DFT results

We ran r2SCAN+rVV10 on butanal adsorbed on amorphous SiO2 with 4.1 Si-CH3 per nm² (molecularly adsorbed at 0.69 per nm²) (remark: one small patch, and a learned potential made the glass; at best metastable, as a reacted form is lower in r2SCAN+rVV10) and found that its nearest nonbonded approach of adsorbate H to surface O is 2.38 angstrom.

We ran r2SCAN+rVV10 on Sc(MeCp)3 adsorbed on hydroxylated α-Al2O3(0001), with 15.3 bridging OH per nm² (molecularly adsorbed at 0.73 per nm²) (remark: partly dissociated, with a bond stretched by over 18%) and found that its nearest nonbonded approach of adsorbate H to surface O is 2.24 angstrom, its largest change in scandium-carbon bond length on adsorption is 1.046 angstrom and its maximum adsorption-induced C–C bond length change is 0.029 angstrom.